{"compound": "GeSb2Te4", "system": "sheet, +2% uniaxial strain along a shortest lattice vector, other dimensions held", "method": "DFT (r2SCAN)", "directional harmonic mean hole mass ⟨1/m_h*⟩⁻¹ [mₑ]": 0.231}
{"compound": "BiSn2Cu6Ni3", "space_group": "P3m1", "method": "hybrid DFT (HSE06)", "calculated bandgap energy [eV]": 0.00}
{"compound": "ScMnSi", "space_group": "Pnma", "method": "hybrid DFT (HSE06)", "calculated bandgap energy [eV]": 0.00}
{"compound": "InCo2Mn", "space_group": "Fm-3m", "system": "on the lattice of MnCo2Al", "method": "DFT (r2SCAN)", "mean NN distance [Å]": 2.451, "average In-site bond length (8 nearest neighbors) [Å]": 2.451}
{"compound": "NiCoRuV", "space_group": "Pmmm", "method": "DFT (r2SCAN)", "remark": "doubtful", "magnetic moment per atom [μB per atom]": 0.37}
{"compound": "C10H10FeN4O10", "space_group": "P-1", "system": "at 1.5 GPa", "method": "B3LYP", "calculated bandgap energy [eV]": 2.59}
{"compound": "CaBa2Te3", "space_group": "P-3m1", "method": "DFT (PBEsol)", "electron band mass [mₑ]": 0.35}
{"compound": "Pt2La8Se2TeS3", "space_group": "C2/m", "system": "-2.25% biaxial strain in the (100) plane, other dimensions held", "method": "r²SCAN+SOC", "N(E) within ~0.4 eV of E_F [states/eV per atom]": 0.598}
{"compound": "Ti3Rh2Cu2Al", "space_group": "Pmm2", "system": "+2.4% biaxial strain in the (001) plane, other dimensions held", "method": "LAK", "N(E) within ~0.2 eV of E_F [states/eV per atom]": 0.827}
{"compound": "InSbTe2", "space_group": "Fd-3m", "method": "DFT (r2SCAN)", "ΔE vs. R-3m order [meV per atom]": 0.714}
{"compound": "NiPt2PdGe2", "space_group": "P3m1", "system": "+3% uniaxial strain along [1-100]", "method": "DFT (LDA)", "N(E) within ~0.2 eV of E_F [states/eV per atom]": 0.395}
{"compound": "PtPd3CoRu5", "space_group": "Pmm2", "method": "MACE-MPA-0 (machine-learned potential)", "atomic volume [Å³/atom]": 14.1}
{"compound": "Hf2CN4", "space_group": "P-3m1", "system": "+3% biaxial strain in the (0001) plane", "method": "DFT (LDA)", "atomic volume [Å³/atom]": 12.3}
{"compound": "AuNi2V2", "space_group": "P4/mbm", "method": "DFT (PBEsol)", "formation energy [eV/atom]": -0.12}
{"compound": "FeMn", "space_group": "P-6m2", "system": "P-6m2 order with 64% unlike pairs", "method": "HISS", "magnetic moment per atom [μB per atom]": 3.38}
{"compound": "AlMgAsSe", "space_group": "R3m", "method": "hybrid DFT (HSE06)", "calculated bandgap energy [eV]": 2.70}
{"compound": "UPb2P2O10", "space_group": "C2/m", "method": "HISS", "remark": "doubtful: it relaxed to a cell whose proportions differ from the given one's by over 8%", "calculated bandgap energy [eV]": 5.69}
{"compound": "HfTiAl", "space_group": "P63/mmc", "method": "DFT (PBEsol)", "calculated bandgap energy [eV]": 0.00}
{"compound": "Mn2RuBi3O9", "space_group": "C2/m", "method": "hybrid DFT (HSE06)", "calculated bandgap energy [eV]": 0.00}
{"compound": "IrGe2", "space_group": "Fm-3m", "method": "BEEF-vdW", "bulk elastic modulus [GPa]": 129}
{"compound": "Pt2Co4Fe2Mn", "space_group": "P3m1", "method": "PBEsol+DMFT", "largest long-lived d-shell local moment in the paramagnetic state [μ_B]": 2.691, "max. instantaneous d moment [μ_B]": 3.112}
{"compound": "InBiS2", "space_group": "R-3m", "system": "+0.8% biaxial strain in the (0001) plane", "method": "r²SCAN+rVV10", "calculated bandgap energy [eV]": 0.00}
{"compound": "TiHf5C2N4", "space_group": "C2/m", "method": "DFT (r2SCAN)", "calculated bandgap energy [eV]": 0.00}
{"compound": "orthorhombic CrYO3", "system": "+0.8% uniaxial strain along [100]", "method": "r²SCAN+rVV10", "remark": "not the ground state", "magnetic moment per atom [μB per atom]": 0.60}
{"compound": "Ti2SiGeO8", "space_group": "I-4m2", "system": "on the lattice of Zr2SiGeO8", "method": "TPSS", "electron band mass [mₑ]": 4.16}
{"compound": "Mn2KBr7", "space_group": "Cmmm", "method": "hybrid DFT (HSE06)", "remark": "not the ground state", "calculated bandgap energy [eV]": 0.37}
{"compound": "GaAl4N5", "space_group": "I-4", "system": "+1% uniaxial strain along [110]", "method": "DFT (PBEsol)", "c [Å]": 4.380, "theoretical density [g/cm^3]": 3.845, "mean NN distance [Å]": 1.900, "smallest first-neighbour distance of gallium [Å]": 1.954, "distance from Ga to its farthest first-shell neighbor [Å]": 1.957, "average Poisson strain [%]": -0.296}
{"compound": "La2ScAlO6", "space_group": "C2/m", "method": "SCAN", "electron band mass [mₑ]": 0.87}
{"compound": "HgZnCuBSe4", "space_group": "I-4", "system": "+1% uniaxial strain along [100]", "method": "DFT (r2SCAN)", "atomic volume [Å³/atom]": 21.0}
{"compound": "Nb2SnPb3O9", "space_group": "P4/mmm", "system": "at 1.5 GPa", "method": "DFT (r2SCAN)", "N(E) within ~0.4 eV of E_F [states/eV per atom]": 0.279}
{"compound": "CdSiCl6", "space_group": "R-3", "method": "hybrid DFT (HSE06)", "calculated bandgap energy [eV]": 3.65}
{"compound": "Fe6Si", "space_group": "R-3m", "system": "at 2.5 GPa", "method": "DFT (PBEsol)", "N(E) within ~0.2 eV of E_F [states/eV per atom]": 0.877, "spin polarisation in the vicinity of the Fermi level [%]": 41.48, "max. atomic spin moment m_s [μ_B]": 2.245, "MAE per atom (> 0 for easy axis) [meV per atom]": 0.036, "magnetocrystalline anisotropy energy density (positive for an easy axis) [MJ/m³]": 0.548, "orbital moment of the most magnetic element [μ_B]": 0.037}